Calculated properties

With rVV10, we obtain for HfZrTa2Se8 in C2/m an energy of formation of -0.99 eV per atom.

Calculations on trigonal SrCaLaFe3O9 in P3m1, No. 156 with BEEF-vdW yield an energy of formation of -2.19 eV per atom.